First-principles data

Crystal  Symmetry  Functional  Result
V5Si3  I4/mcm  r2SCAN  states at the Fermi level per eV per atom of its element (V 3d) 0.76; states at the Fermi level per eV per atom of its element (Si 3p) 0.056
tetragonal Y<sub>5</sub>Co<sub>2</sub>Te  I4/mcm  r2SCAN  states at the Fermi level per eV per atom of its element (Y 4d) 0.58; states at the Fermi level per eV per atom of its element (Co 3d) 0.45; states at the Fermi level per eV per atom of its element (Te 5s) 0.008; states at the Fermi level per eV per atom of its element (Te 5p) 0.073
tetragonal La<sub>2</sub>Cu<sub>3</sub>InGe<sub>4</sub>  P-4m2  r2SCAN  states at the Fermi level per eV per atom of its element (Ge 4p) 0.18
rhombohedral CaScIn<sub>4</sub>O<sub>8</sub>  R3m  r2SCAN  states at the Fermi level per eV per atom of its element (Ca 3d) 0.028; states at the Fermi level per eV per atom of its element (Sc 3d) 0.052; states at the Fermi level per eV per atom of its element (In 5s) 0.17; states at the Fermi level per eV per atom of its element (In 5p) 0.056; states at the Fermi level per eV per atom of its element (O 2p) 0.064
hexagonal Mg<sub>14</sub>ZnGa  P-6m2  r2SCAN  states at the Fermi level per eV per atom of its element (Zn 3d) 0.005; states at the Fermi level per eV per atom of its element (Ga 4s) 0.072; states at the Fermi level per eV per atom of its element (Ga 4p) 0.51
orthorhombic La<sub>4</sub>Rh<sub>2</sub>Ir  Fdd2  r2SCAN  states at the Fermi level per eV per atom of its element (La 5d) 0.61; states at the Fermi level per eV per atom of its element (La 4f) 0.064; states at the Fermi level per eV per atom of its element (Rh 4d) 0.20; states at the Fermi level per eV per atom of its element (Ir 5d) 0.18
orthorhombic Ti<sub>3</sub>NiO  Cmcm  r2SCAN  states at the Fermi level per eV per atom of its element (Ti 3d) 0.89; states at the Fermi level per eV per atom of its element (Ni 3d) 0.56; states at the Fermi level per eV per atom of its element (O 2p) 0.035
monoclinic La<sub>4</sub>Ti<sub>9</sub>Si<sub>4</sub>O<sub>30</sub>  C2/m  r²SCAN+U  states at the Fermi level per eV per atom of its element (La 5d) 0.007; states at the Fermi level per eV per atom of its element (La 4f) 0.008; states at the Fermi level per eV per atom of its element (Ti 3d) 0.17; states at the Fermi level per eV per atom of its element (Si 3p) 0.00; states at the Fermi level per eV per atom of its element (O 2p) 0.008
hexagonal TaRuBe  P-62m  r2SCAN  states at the Fermi level per eV per atom of its element (Ta 5d) 0.26; states at the Fermi level per eV per atom of its element (Ru 4d) 0.17
Zr6ZnC4  Cmcm  r2SCAN  states at the Fermi level per eV per atom of its element (Zr 4d) 0.56; states at the Fermi level per eV per atom of its element (Zn 3d) 0.029; states at the Fermi level per eV per atom of its element (C 2p) 0.10
YCoNi  Imma  r2SCAN  states at the Fermi level per eV per atom of its element (Y 4d) 0.40; states at the Fermi level per eV per atom of its element (Co 3d) 0.79; states at the Fermi level per eV per atom of its element (Ni 3d) 0.58
tetragonal Pd<sub>9</sub>Au<sub>2</sub>Zn  P4/mmm  r2SCAN  states at the Fermi level per eV per atom of its element (Pd 4d) 1.26; states at the Fermi level per eV per atom of its element (Au 5d) 0.18; states at the Fermi level per eV per atom of its element (Zn 3d) 0.010
rhombohedral CrRh<sub>4</sub>Ga<sub>3</sub>  R-3m  r2SCAN  states at the Fermi level per eV per atom of its element (Cr 3d) 1.02; states at the Fermi level per eV per atom of its element (Rh 4d) 0.42; states at the Fermi level per eV per atom of its element (Ga 4s) 0.007; states at the Fermi level per eV per atom of its element (Ga 4p) 0.063
HfTiAs2  R3m  r2SCAN  states at the Fermi level per eV per atom of its element (Hf 5d) 0.25; states at the Fermi level per eV per atom of its element (Ti 3d) 0.53; states at the Fermi level per eV per atom of its element (As 4s) 0.002; states at the Fermi level per eV per atom of its element (As 4p) 0.016
orthorhombic Li<sub>2</sub>La<sub>2</sub>Ge<sub>3</sub>  Cmcm  r2SCAN  states at the Fermi level per eV per atom of its element (La 5d) 0.27; states at the Fermi level per eV per atom of its element (La 4f) 0.052; states at the Fermi level per eV per atom of its element (Ge 4s) 0.006; states at the Fermi level per eV per atom of its element (Ge 4p) 0.13
orthorhombic Ni<sub>3</sub>S<sub>2</sub>  Cmcm  r2SCAN  states at the Fermi level per eV per atom of its element (Ni 3d) 0.59; states at the Fermi level per eV per atom of its element (S 3p) 0.27
orthorhombic La<sub>3</sub>MgO  Imm2  r²SCAN+rVV10  states at the Fermi level per eV per atom of its element (La 5d) 1.16; states at the Fermi level per eV per atom of its element (La 4f) 0.14; states at the Fermi level per eV per atom of its element (O 2p) 0.068
tetragonal Mn<sub>2</sub>Rh<sub>5</sub>SnB<sub>2</sub>  P4/mbm  r2SCAN  states at the Fermi level per eV per atom of its element (Mn 3d) 0.071; states at the Fermi level per eV per atom of its element (Rh 4d) 0.26; states at the Fermi level per eV per atom of its element (Sn 5s) 0.002; states at the Fermi level per eV per atom of its element (Sn 5p) 0.11; states at the Fermi level per eV per atom of its element (B 2p) 0.088
monoclinic Ti<sub>8</sub>CN<sub>2</sub>  C2/m  r2SCAN  states at the Fermi level per eV per atom of its element (Ti 3d) 0.50; states at the Fermi level per eV per atom of its element (C 2p) 0.042; states at the Fermi level per eV per atom of its element (N 2p) 0.027
Sc2Co3Rh  P63/mmc  r2SCAN  states at the Fermi level per eV per atom of its element (Sc 3d) 0.31; states at the Fermi level per eV per atom of its element (Co 3d) 0.49; states at the Fermi level per eV per atom of its element (Rh 4d) 0.36
YHfPt  Pnma  r2SCAN  states at the Fermi level per eV per atom of its element (Y 4d) 0.77; states at the Fermi level per eV per atom of its element (Hf 5d) 0.74; states at the Fermi level per eV per atom of its element (Pt 5d) 0.14
orthorhombic Sc<sub>6</sub>FeP<sub>2</sub>  Pmc2<sub>1</sub>  r2SCAN  states at the Fermi level per eV per atom of its element (Sc 3d) 0.66; states at the Fermi level per eV per atom of its element (Fe 3d) 0.62; states at the Fermi level per eV per atom of its element (P 3p) 0.072
tetragonal Rb<sub>6</sub>Au<sub>4</sub>F  P4/mnc  r2SCAN  states at the Fermi level per eV per atom of its element (Au 5d) 0.010; states at the Fermi level per eV per atom of its element (F 2p) 0.020
rhombohedral Zr<sub>3</sub>MnNi<sub>8</sub>  R3m  r2SCAN  states at the Fermi level per eV per atom of its element (Zr 4d) 0.64; states at the Fermi level per eV per atom of its element (Mn 3d) 0.29; states at the Fermi level per eV per atom of its element (Ni 3d) 0.40